Calculated properties

With r2SCAN, we obtain for an added argon atom in amorphous Ta2N (in one cell, at the highest saddle of the easiest endless path, with nearby atoms Ta 2.38, Ta 2.41, Ta 2.42, N 2.52, Ta 2.56, N 2.58, N 2.73 Å away, without zero-point energy) (remark: not checked against measurements; the glass itself settled at a site, which makes this unsure; the chain of hops may not join up in DFT; for H in metallic glasses such barriers are mostly above the measured ones; a learned potential made the glass) an activation energy of diffusion of 5.74 eV. With HSE06 on r²SCAN+rVV10 geometries, we obtain for Be/Sn co-doped rocksalt AlN with 25% Be and 25% Sn on the cation sites (fully relaxed Al24Be12Sn12N48 supercell, one special quasi-random structure) (remark: this method missed its lab check) a theoretical band gap (counting any defect levels) of 3.6 eV. Calculations on Rh_O in tetragonal iridium oxide (space group P42/mnm) (element-rich limits at μi = μi(pure element) or where a vacancy formation energy reaches zero, other compounds neglected) with RPBE on r²SCAN geometries (remark: not checked against measurements) yield a solution energy (Ir-rich, Rh from bulk Rh) of 4.73 eV and a solution energy (O-rich, Rh from bulk Rh) of 5.65 eV. Calculations on the product complex of the gas-phase ligand exchange Cu(iPr-amd) + SiH2Cl2 → CuH + SiHCl2N(C(CH3)(NCH(CH3)2))(CH(CH3)2) (singlet; iPr-amd: N,N'-diisopropylacetamidinate) with r²SCAN-D4//ωB97X-D3(BJ) (remark: not checked against measurements) yield an enthalpy at 298 K relative to the separated reactants of -148.7 kJ/mol. With binary-encounter-Bethe (BEB) theory on G0W0 levels//ωB97X-D3(BJ), we obtain for gaseous Ge(SiMe3)Cl3 (name: trichloro(trimethylsilyl)germane) (remark: not checked against measurements) an electron-impact ionization rate coefficient (Maxwellian electrons, kT = 2 eV) of 5e-16 m³/s, an electron-impact ionization rate coefficient (Maxwellian electrons, kT = 3 eV) of 4.8e-15 m³/s, an electron-impact ionization rate coefficient (Maxwellian electrons, kT = 5 eV) of 3.5e-14 m³/s and an electron-impact ionization rate coefficient (Maxwellian electrons, kT = 10 eV) of 1.9e-13 m³/s. With ωB97M-V with measured sublimation enthalpies, we obtain for the reaction Rh(hfac)(CO)2(g) + 5/2 O2(g) → Rh(s) + 5/2 CF2O(g) + 2 CO2(g) + 5/2 CO(g) + HF(g) (hfac: hexafluoroacetylacetonate) (remark: this method missed its lab check) a reaction enthalpy at 298 K of -10.25 eV. Calculations on Cd on Ge's site in alpha-quartz GeO2 (space group P3121) with r²SCAN with HSE06 band edges (remark: the carriers may be the host's own; a charge may not be stable; a further charge may be stable) yield a highest stable charge of 4 e. With HISS, we obtain for W_i in α-alumina (space group R-3c) (total magnetic moment 1 μB for q = +3 and 2 μB for q = +2, metastable configuration at q = +3) (remark: one charge is never the lowest (negative U); the same atoms are lower as another defect) a mass-weighted displacement ΔQ between the charge states (+3/+2) of 0.99 amu^½ Å and a largest displacement of an atom between the charge states (+3/+2) of 0.10 Å. With harmonic transition-state theory on rev-vdW-DF2, we obtain for N2O* → NO* + N* on Mo(110) precovered with 10.7 O/nm² (1.12 nm² surface supercell) (remark: this method missed its lab check on clean surfaces' barriers; the layer rearranges into a higher form than its reference, and a lower one may exist; an adsorbed state may be short-lived; it may split as it lands; the layer has a lower arrangement that the search missed; the barrier may be far too high, as the path may not begin at the reactant's lowest pose; the barrier may be far too high, as the top wasn't joined to the reactant; no saddle, as the path falls straight to the products) a log10 of the forward rate constant in s⁻¹ (200 °C) of 7.0, a log10 of the forward rate constant in s⁻¹ (300 °C) of 8.3 and a log10 of the forward rate constant in s⁻¹ (400 °C) of 9.1. Calculations on Mn on Ti's site in anatase TiO2 (space group I41/amd) (charge 0, spin 3/2, about D2d symmetry, nucleus: O with 1 Mn at 1.90 Å and 2 Ti at 1.93 to 1.99 Å, 1.9 Å from the atom with the most spin, mean of 4 alike) with PBEsol on HSE06 geometries yield an isotropic ¹⁷O hyperfine coupling a of -0.06 MHz, an axial ¹⁷O hyperfine coupling b (A∥ = a + 2b) of 2.36 MHz, a quadrupole coupling eQVzz/h of ¹⁷O of -3.37 MHz and a net spin on the atom (in its Voronoi cell) of 0.036 electrons. Calculations on diffusion of Pt along the Rh(111)–α-quartz SiO2(0001) coincidence boundary, SiO2 being O-terminated (13:4 supercell match, relative rotation 13.9°, with the strain (-1.5% and -1.5%) applied to SiO2) with r2SCAN (remark: this method missed its lab check; an idealized interface) yield a segregation energy from its most stable site in bulk Rh (negative if bound) of -0.14 eV. Calculations on Al on Mg's site next to interstitial H in MgO (space group Fm-3m) (charge +1, spin 1/2, about Cs symmetry, nucleus: Al with 6 O at 1.89 to 1.99 Å, part of the defect, 3.5 Å from the atom with the most spin) with PBEsol on HSE06 geometries (remark: this charge is never the stable one; the isotropic part lacks core polarization) yield an isotropic ²⁷Al hyperfine coupling a of 14.9 MHz and an axial ²⁷Al hyperfine coupling b (A∥ = a + 2b) of 1.13 MHz. Calculations on O vacancy close to the Ge(111)/GeO2 interface (distance to interface 1 = 3.0 Å, in a-GeO2, Ge coordination number 2) with HSE06 (remark: one site in one model; one charge is only metastable; not converged with the cell's size; this method missed its lab check) yield a transition level above valence band of Ge (+2/0) of -0.89 eV, a transition level below conduction band of Ge (+2/0) of 1.56 eV, a transition level above valence band of amorphous GeO2 (+2/0) of 2.49 eV and a transition level below conduction band of amorphous GeO2 (+2/0) of 2.69 eV. Calculations on an As vacancy near the interface of Al2O3 on As-terminated GaAs(001) (9.4 Å into the GaAs from interface 1, the upper As-terminated (001) face of GaAs against Al2O3, at a site bonded to 4 Ga) with HSE06 (remark: one site in one model; the defect moves or rebonds away from this site; not converged with the cell's size; this method missed its lab check; includes rebonding) yield a mass-weighted displacement ΔQ between the charge states (-1/-3) of 22.4 amu^½ Å. Calculations on the reaction AsH3(g) + CH3* → AsH2* + CH4(g) (exchange with a surface group; the molecule's H atom bonds to the surface group's C atom, and the rest of the molecule stays on the surface) at a surface In atom on otherwise clean InP(111)A-2×2 (a neighbouring P bears H, 1.80 nm² cell) with HSE06-D3(BJ)//r²SCAN+rVV10 (remark: not checked against measurements) yield an activation barrier (from the adsorbed state) of 0.84 eV, a transition-state energy (relative to the separated reactants) of 0.25 eV and a reverse barrier (from the adsorbed products) of 1.70 eV. With r²SCAN+rVV10, we obtain for the etch step (*O)SiF3 + HF(g) + NH3(g) → *OH + NH3(g) + SiF4(g) (HF breaking the last Si-O back bond, with NH3 as the proton's relay; once the site has reacted with 2 HF) on amorphous SiO2 with a free OH density of 1.4 nm⁻² (initial coordination shell of the reacting Si: 3 F at 1.56, 1.57 and 1.58 Å plus 1 O at 1.59 Å, scissile bond 1.59 Å, supercell area 1.45 nm²) (remark: one patch of a glass that a learned potential made; one site of one small amorphous model; the saddle covers only a later part of the step; the surface is metastable, as it has a lower form) a Si-F distance at the transition state (a bond that the reaction forms) of 1.56 Å, a N-H distance at the transition state (a bond that the reaction forms) of 1.02 Å, a O-H distance at the transition state (a bond that the reaction forms) of 1.03 Å, a F-H distance at the transition state (a bond that the reaction breaks) of 2.72 Å, a N-H distance at the transition state (a bond that the reaction breaks) of 1.62 Å and a Si-O distance at the transition state (a bond that the reaction breaks) of 2.63 Å. With r²SCAN+rVV10, we obtain for perovskite BaTiO3:Pb (6 Pb_Ba per 8 f.u.) (SG P4mm, 1 SQS cell, unstressed) (remark: not checked against measurements) a mean bond length of Pb of 2.651 Å, a shortest bond of Pb of 2.514 Å, an effective coordination number of Pb of 8.4, a largest displacement of Pb from its ideal site of 0.47 Å, a mean bond length of Ba of 2.814 Å and a shortest bond of Ba of 2.756 Å. With HISS, we obtain for N replacing Si near the interface of SiO2 on Si(001) (Si side of interface 1, 8.9 Å in, site bound to 4 Si) (remark: one site in one model; shallow levels aren't counted) a stable charge with the Fermi level at the VBM of Si of 1 e and a stable charge with the Fermi level at the CBM of Si of -1 e. Calculations on hexagonal beryllium oxide (space group P63mc) (wurtzite phase, under pure shear stress on the (0001) plane in the [2-1-10] direction) with RPBE yield a true shear stress (at 21% shear strain) of 22.1 GPa, a true shear stress (at 24.5% shear strain) of 23.9 GPa, a true shear stress (at 28% shear strain) of 24.9 GPa, a true shear stress (at 31.5% shear strain) of 25.3 GPa, a true shear stress (at 35% shear strain) of 25.1 GPa and a true shear stress (at 38.5% shear strain) of 24.2 GPa. With ωB97M-V/C-PCM//B3LYP-D4, we obtain for the breaking of the Sc-O bond in a cluster model of Sc2O3, Sc(OH)F(H2O)-OSc(OH)2(H2O), on reaction with OH⁻ in the aqueous phase (3 more waters included explicitly, 1 mol dm⁻³ etchant, proceeds by hydrolysis) (remark: this method missed its lab check; includes the metal's uptake of water; the metal may hold too few waters; forms with a further bridge, which can be much lower, were left out) a Gibbs energy of the transition state relative to the separated reactants (Sc-O breaks, 25 °C) of -98.2 kJ/mol and a Gibbs energy of the product complex relative to the separated reactants (25 °C) of -111.2 kJ/mol. Calculations on Ti_i in orthorhombic silicon carbodiimide nitride (space group Aea2) with DD-RSH-CAM yield a distance from the Ti atom to its nearest neighbour, N (charge +3) of 2.11 Å, a distance from the Ti atom to its nearest neighbour, N (charge +2) of 2.22 Å, a distance from the Ti atom to its nearest neighbour, N (charge +1) of 2.00 Å, a distance from the Ti atom to its nearest neighbour, N (charge 0) of 2.01 Å, a distance from the Ti atom to its nearest neighbour, N (charge -1) of 2.06 Å and a distance from the Ti atom to its nearest neighbour, C (charge -2) of 2.01 Å. Calculations on gaseous Mg(OH)(OMe) (name: hydroxo(methoxo)magnesium) with binary-encounter-Bethe (BEB) theory on G0W0 levels//ωB97X-D3(BJ) (remark: not checked against measurements) yield a total electron-impact ionization cross section at 10 eV of 0.00896 Å², a total electron-impact ionization cross section at 12 eV of 0.538 Å², a total electron-impact ionization cross section at 15 eV of 1.56 Å², a total electron-impact ionization cross section at 20 eV of 3.71 Å², a total electron-impact ionization cross section at 30 eV of 6.65 Å² and a total electron-impact ionization cross section at 50 eV of 9.18 Å². Calculations on an S atom (bonded to H and C, and to La of the surface) of intact adsorbed EtSH on hexagonal La2O3 with a bare (0001) surface (coverage 0.83 × 10¹⁴ cm⁻²) with PBEsol ΔSCF on r²SCAN+rVV10 geometries (remark: its lab check passed, but had no case like this; at best metastable, as a reacted form is lower; a little less sure, as it converged slowly) yield a core-level S 2p3/2 binding energy (from the vacuum level of the adsorbate-free surface, calibrated to one measured line) of 168.50 eV. With rev-vdW-DF2, we obtain for the splitting of adsorbed SiI2OCH3 into adsorbed SiIOCH3 and one iodine adatom on the silicon-terminated (210) face of HfSi (axis lengths b < c < a) (remark: this method missed its lab check) an activation barrier from the adsorbed reactant of 0.09 eV. With RPBE//rev-vdW-DF2, we obtain for the reaction Al(CH3)3* → Al(CH3)2* + CH3* on Al-terminated RuAl(100) precovered with 1.9 tmm per nm² (1.07 nm² cell, tmm: trimethylenemethane) (remark: this method puts whole depositions too far uphill) a reaction energy (each species adsorbed separately) of 0.20 eV. Calculations on an In atom (bonded to 5 O; 3.41 Å from the defect) at an O vacancy holding one H (charge +1; as H on metal; the missing O was bonded to 1 In and 2 Zn; nearest metals Zn at 1.9 Å, In at 1.9 Å, Zn at 2.4 Å, In at 3.4 Å and In at 3.5 Å) in amorphous In-Zn oxide (In:Zn = 2:1) with r2SCAN (remark: not checked against measurements; a learned potential made the glass; without the cell's charged background, about 0.2 eV higher per unit of positive charge; with the core hole its sign may differ) yield an initial-state In 1s binding-energy shift (relative to its element's mean in the defect-free film) of 0.40 eV and an initial-state In 1s binding-energy shift (relative to the same atom without the defect) of 0.04 eV. Calculations on an N atom (bonded to 1 Si at 1.70 Å and 3 Ga at 2.02 to 2.08 Å; bonded to the added Si; 1.5 Å into the GaN from the interface at the Ga face (0001) of GaN) at a Ga dangling bond (backed by three N) with Si in place of the Ga (charge +2; 1.4 Å into the GaN from the interface at the Ga face (0001) of GaN) in a stack of Al2SiO5-on-GaN heterostructure with (0001) substrate orientation with PBEsol ΔSCF on HSE06 geometries (remark: atoms' shifts narrowly missed their lab check; one small model of the interface) yield a core-level N 1s binding-energy shift (relative to the mean line inside the GaN without the defect) of 1.59 eV, an initial-state part of the N 1s shift (relative to the mean line inside the GaN without the defect) of 1.44 eV and a final-state (screening) part of the N 1s shift (relative to the mean line inside the GaN without the defect) of 0.15 eV. With optB88-vdW//rev-vdW-DF2, we obtain for the reaction CH3OH* → CH3* + OH* on Ru(0001) precovered with 2.9 tmm per nm² (1.02 nm² cell, tmm: trimethylenemethane) (remark: the same calculation in rev-vdW-DF2 missed its lab check on clean surfaces' barriers; a lower path, on which other bonds change too, may exist; only an estimate, as no saddle converged) an activation barrier from the adsorbed reactant of 1.88 eV, a reverse activation barrier from the separately adsorbed products of 2.25 eV and an energy of the transition state relative to the gas-phase reactant of 1.55 eV. With optB88-vdW//rev-vdW-DF2, we obtain for adsorbed PF3 on the Ni-terminated δ-phase Ni2Si(100) slab (lattice parameters b < a < c) with a preadsorbed SiCl coverage of 8.6 nm⁻² (1.05 nm² surface supercell) (remark: the same calculation in rev-vdW-DF2 missed its lab check on clean surfaces; the layer rearranges into a lower form than its reference) an adsorption energy (negative if bound) of -0.23 eV. With HSE06 on r²SCAN geometries, we obtain for an In atom (bonded to 6 O; 3.71 Å from the defect) at an O vacancy (charge +2; the missing O was bonded to 2 In and 2 Zn; nearest metals Zn at 2.1 Å, In at 2.3 Å, Zn at 2.5 Å, In at 3.0 Å and In at 3.6 Å) in a-InZnO (In:Zn = 1:1) (remark: such values missed their lab check, which had only other elements; a learned potential made the glass; includes a lasting rearrangement of the glass) a quadrupole coupling C_Q of ¹¹⁵In of 163 MHz. With collision-limit rate theory on PBE0-D3(BJ)//ωB97X-D3(BJ), we obtain for gas-phase ligand exchange between CuI and SiH(CH3)3 to form CuH and SiI(CH3)3 (remark: not checked against measurements; no saddle was found, and the real rate may be far lower) a log10 of an upper bound on the rate constant in cm³ molecule⁻¹ s⁻¹ (100 °C, high-pressure limit) of -18.5, a log10 of an upper bound on the rate constant in cm³ molecule⁻¹ s⁻¹ (200 °C, high-pressure limit) of -16.7, a log10 of an upper bound on the rate constant in cm³ molecule⁻¹ s⁻¹ (300 °C, high-pressure limit) of -15.4 and a log10 of an upper bound on the rate constant in cm³ molecule⁻¹ s⁻¹ (400 °C, high-pressure limit) of -14.6. Calculations on interstitial H (charge +1; 2.1 Å into the amorphous SiO2 from the interface; nearest its centre are H at 0.0 Å, O at 1.0 Å and O at 2.1 Å) in a stack of orthorhombic Hf0.5Zr0.5O2(100)/amorphous SiO2 stack with PBEsol on HSE06 geometries (remark: atoms' shifts narrowly missed their lab check; one small model of the interface; the alloy is an ordered stand-in) yield an initial-state Si 2p binding-energy shift caused by the defect (one atom 3.0 Å from the defect's centre, the higher in value of 2 sorts there) of 0.41 eV, an initial-state O 1s binding-energy shift caused by the defect (one atom 3.0 Å from the defect's centre) of 0.43 eV, an initial-state O 1s binding-energy shift caused by the defect (one atom 3.3 Å from the defect's centre) of 0.20 eV, an initial-state Si 2p binding-energy shift caused by the defect (one atom 3.3 Å from the defect's centre) of 0.38 eV, an initial-state O 1s binding-energy shift caused by the defect (one atom 3.4 Å from the defect's centre) of 0.17 eV and an initial-state O 1s binding-energy shift caused by the defect (one atom 3.5 Å from the defect's centre, the lower in value of 2 sorts there) of 0.17 eV.